DD-r2SCAN run on carbon (C) (space group No. 227), oxygen at a substitutional site, energetically preferred configuration in each charge state finished: lowest principal value of the elastic dipole tensor for q = -1, E_F = E_VBM (positive = expansive) = -3.9 eV, elastic dipole P_mid (intermediate eigenvalue, positive for outward expansion of the crystal), charge -1, E_F = VBM = 17.4 eV, largest principal elastic dipole component, q = -1, Fermi level referenced to and set at the VBM (positive sign for lattice dilation) = 28.8 eV
HSE run on zinc-blende silicon carbide, germanium–vacancy defect pair (Ge_Si–V_Si), in the lowest-energy configuration along its migration path (remark: not checked against measurements) finished: lowest principal elastic dipole moment at charge 0 (positive sign: defect expands the lattice) = -24.3 eV, intermediate eigenvalue of the elastic dipole tensor in charge state 0 (positive for lattice expansion) = -11.8 eV, highest principal component of the elastic dipole tensor, P_max (charge state 0, positive for expansion of the host) = 7.8 eV
r²SCAN run on silicon (Si), gold in an interstitial position, in the lowest-energy configuration along its migration path (remark: this method missed its lab check) finished: lowest principal value of the elastic dipole tensor for q = +1, E_F = E_VBM (positive = expansive) = 9.3 eV, elastic dipole P_mid (intermediate eigenvalue, positive for outward expansion of the crystal), charge +1, E_F = VBM = 12.3 eV, largest principal elastic dipole component, q = +1, Fermi level referenced to and set at the VBM (positive sign for lattice dilation) = 12.3 eV
DD-r2SCAN run on α-quartz SiO2 (space group P3221), interstitial Pt, in its lowest form at each charge (remark: not checked against measurements) finished: lowest principal value of the elastic dipole tensor for q = +2, E_F = E_VBM (positive = expansive) = -5.4 eV, elastic dipole P_mid (intermediate eigenvalue, positive for outward expansion of the crystal), charge +2, E_F = VBM = 5.3 eV, largest principal elastic dipole component, q = +2, Fermi level referenced to and set at the VBM (positive sign for lattice dilation) = 8.0 eV
r²SCAN run on aluminum nitride (AlN), zirconium–vacancy defect pair (Zr_Al–V_Al), energetically preferred configuration in each charge state (remark: not checked against measurements) finished: lowest principal value of the elastic dipole tensor for q = -2, E_F = E_VBM (positive = expansive) = -11.2 eV, elastic dipole P_mid (intermediate eigenvalue, positive for outward expansion of the crystal), charge -2, E_F = VBM = 27.9 eV, largest principal elastic dipole component, q = -2, Fermi level referenced to and set at the VBM (positive sign for lattice dilation) = 30.7 eV
r²SCAN run on monoclinic HfO2 (space group P21/c), Cr on Hf's site, in its lowest form at each charge (remark: the supercell may bias an open shell's anisotropy; not checked against measurements) finished: lowest principal value of the elastic dipole tensor for q = -2, E_F = E_VBM (positive = expansive) = 0.4 eV, elastic dipole P_mid (intermediate eigenvalue, positive for outward expansion of the crystal), charge -2, E_F = VBM = 4.6 eV, largest principal elastic dipole component, q = -2, Fermi level referenced to and set at the VBM (positive sign for lattice dilation) = 10.7 eV
DD-r2SCAN run on Cu2O (space group Pn-3m), interstitial H, in its lowest form at each charge (remark: the supercell may bias an open shell's anisotropy; not checked against measurements) finished: lowest principal elastic dipole moment at charge 0 (positive sign: defect expands the lattice) = 1.0 eV, intermediate eigenvalue of the elastic dipole tensor in charge state 0 (positive for lattice expansion) = 1.0 eV, highest principal component of the elastic dipole tensor, P_max (charge state 0, positive for expansion of the host) = 2.9 eV
r²SCAN run on gallium(III) nitride (GaN), nitrogen interstitial, energetically preferred configuration in each charge state (remark: not checked against measurements) finished: lowest principal value of the elastic dipole tensor for q = -1, E_F = E_VBM (positive = expansive) = 10.6 eV, elastic dipole P_mid (intermediate eigenvalue, positive for outward expansion of the crystal), charge -1, E_F = VBM = 12.3 eV, largest principal elastic dipole component, q = -1, Fermi level referenced to and set at the VBM (positive sign for lattice dilation) = 22.9 eV
r²SCAN run on magnesia (MgO), platinum substitutional on magnesium, energetically preferred configuration in each charge state (remark: the supercell may bias an open shell's anisotropy; not checked against measurements) finished: lowest principal value of the elastic dipole tensor for q = +1, E_F = E_VBM (positive = expansive) = 3.0 eV, elastic dipole P_mid (intermediate eigenvalue, positive for outward expansion of the crystal), charge +1, E_F = VBM = 3.0 eV, largest principal elastic dipole component, q = +1, Fermi level referenced to and set at the VBM (positive sign for lattice dilation) = 11.3 eV
HSE run on alpha-aluminum oxide, nitrogen–vacancy defect pair (N_O–V_O), energetically preferred configuration in each charge state (remark: the supercell may bias an open shell's anisotropy; not checked against measurements) finished: lowest principal elastic dipole moment at charge 0 (positive sign: defect expands the lattice) = 1.9 eV, intermediate eigenvalue of the elastic dipole tensor in charge state 0 (positive for lattice expansion) = 4.5 eV, highest principal component of the elastic dipole tensor, P_max (charge state 0, positive for expansion of the host) = 6.2 eV
HSE run on rhombohedral LAO (space group No. 167), lanthanum–oxygen divacancy (V_La–V_O), energetically preferred configuration in each charge state (remark: rough, as the host's stress is far from linear; not checked against measurements) finished: lowest principal value of the elastic dipole tensor for q = -1, E_F = E_VBM (positive = expansive) = -7.5 eV, elastic dipole P_mid (intermediate eigenvalue, positive for outward expansion of the crystal), charge -1, E_F = VBM = 0.0 eV, largest principal elastic dipole component, q = -1, Fermi level referenced to and set at the VBM (positive sign for lattice dilation) = 4.3 eV
r²SCAN run on cubic indium(III) oxide, osmium substitutional on indium, energetically preferred configuration in each charge state (remark: the supercell may bias an open shell's anisotropy; not checked against measurements) finished: lowest principal value of the elastic dipole tensor for q = +1, E_F = E_VBM (positive = expansive) = -5.9 eV, elastic dipole P_mid (intermediate eigenvalue, positive for outward expansion of the crystal), charge +1, E_F = VBM = -4.9 eV, largest principal elastic dipole component, q = +1, Fermi level referenced to and set at the VBM (positive sign for lattice dilation) = -3.7 eV
r²SCAN run on beta-gallium(III) oxide (space group No. 12), iron substitutional on gallium, energetically preferred configuration in each charge state (remark: the supercell may bias an open shell's anisotropy; not checked against measurements) finished: lowest principal value of the elastic dipole tensor for q = -1, E_F = E_VBM (positive = expansive) = 5.0 eV, elastic dipole P_mid (intermediate eigenvalue, positive for outward expansion of the crystal), charge -1, E_F = VBM = 5.5 eV, largest principal elastic dipole component, q = -1, Fermi level referenced to and set at the VBM (positive sign for lattice dilation) = 7.7 eV
DD-r2SCAN run on Si2N2O (space group Cmc21), N on O's site, in its lowest form at each charge (remark: the supercell may bias an open shell's anisotropy; not checked against measurements) finished: lowest principal elastic dipole moment at charge 0 (positive sign: defect expands the lattice) = 1.3 eV, intermediate eigenvalue of the elastic dipole tensor in charge state 0 (positive for lattice expansion) = 2.8 eV, highest principal component of the elastic dipole tensor, P_max (charge state 0, positive for expansion of the host) = 4.6 eV
r²SCAN run on m-zirconium dioxide, tellurium substitutional on oxygen, energetically preferred configuration in each charge state (remark: not checked against measurements) finished: lowest principal value of the elastic dipole tensor for q = +2, E_F = E_VBM (positive = expansive) = 19.5 eV, elastic dipole P_mid (intermediate eigenvalue, positive for outward expansion of the crystal), charge +2, E_F = VBM = 21.9 eV, largest principal elastic dipole component, q = +2, Fermi level referenced to and set at the VBM (positive sign for lattice dilation) = 27.9 eV
DD-r2SCAN run on IGZO (InGaZnO4) (space group No. 10), tungsten–vacancy defect pair (W_In–V_Zn), ordered cation arrangement, most stable geometry at each charge q (remark: the supercell may bias an open shell's anisotropy; not checked against measurements) finished: lowest principal elastic dipole moment at charge 0 (positive sign: defect expands the lattice) = -6.7 eV, intermediate eigenvalue of the elastic dipole tensor in charge state 0 (positive for lattice expansion) = -5.7 eV, highest principal component of the elastic dipole tensor, P_max (charge state 0, positive for expansion of the host) = -0.3 eV
HSE run on wurtzite ZnO (space group P63mc), Li on Zn's site next to interstitial H, in its lowest form at each charge (remark: not checked against measurements) finished: lowest principal elastic dipole moment at charge 0 (positive sign: defect expands the lattice) = 1.6 eV, intermediate eigenvalue of the elastic dipole tensor in charge state 0 (positive for lattice expansion) = 1.6 eV, highest principal component of the elastic dipole tensor, P_max (charge state 0, positive for expansion of the host) = 2.6 eV
r²SCAN run on beta-silicon nitride, oxygen–oxygen defect pair (O_N–O_N), energetically preferred configuration in each charge state (remark: not checked against measurements) finished: lowest principal elastic dipole moment at charge 0 (positive sign: defect expands the lattice) = 2.1 eV, intermediate eigenvalue of the elastic dipole tensor in charge state 0 (positive for lattice expansion) = 11.6 eV, highest principal component of the elastic dipole tensor, P_max (charge state 0, positive for expansion of the host) = 20.5 eV
r²SCAN run on ordered Hf0.5Zr0.5O2 (space group No. 7), gallium–vacancy defect pair (Ga_Hf–V_O), ordered alloy, ground-state structure in each charge state (remark: not checked against measurements) finished: lowest principal value of the elastic dipole tensor for q = +1, E_F = E_VBM (positive = expansive) = -7.6 eV, elastic dipole P_mid (intermediate eigenvalue, positive for outward expansion of the crystal), charge +1, E_F = VBM = -3.4 eV, largest principal elastic dipole component, q = +1, Fermi level referenced to and set at the VBM (positive sign for lattice dilation) = -1.5 eV
r²SCAN run on cubic boron nitride, titanium in an interstitial position, in the lowest-energy configuration along its migration path (remark: a rival form or path lies close; not checked against measurements) finished: lowest principal value of the elastic dipole tensor for q = +2, E_F = E_VBM (positive = expansive) = 42.9 eV, elastic dipole P_mid (intermediate eigenvalue, positive for outward expansion of the crystal), charge +2, E_F = VBM = 49.4 eV, largest principal elastic dipole component, q = +2, Fermi level referenced to and set at the VBM (positive sign for lattice dilation) = 51.2 eV
DD-r2SCAN run on hexagonal La2O3 (space group P-3m1), Fe on La's site, in its lowest form at each charge (remark: the supercell may bias an open shell's anisotropy; not checked against measurements) finished: lowest principal elastic dipole moment at charge 0 (positive sign: defect expands the lattice) = -8.3 eV, intermediate eigenvalue of the elastic dipole tensor in charge state 0 (positive for lattice expansion) = -8.3 eV, highest principal component of the elastic dipole tensor, P_max (charge state 0, positive for expansion of the host) = 0.9 eV
r²SCAN run on cubic Y2O3 (space group Ia-3), Zr on Y's site, in its lowest form at each charge (remark: not checked against measurements) finished: lowest principal value of the elastic dipole tensor for q = -1, E_F = E_VBM (positive = expansive) = -3.8 eV, elastic dipole P_mid (intermediate eigenvalue, positive for outward expansion of the crystal), charge -1, E_F = VBM = 0.4 eV, largest principal elastic dipole component, q = -1, Fermi level referenced to and set at the VBM (positive sign for lattice dilation) = 2.6 eV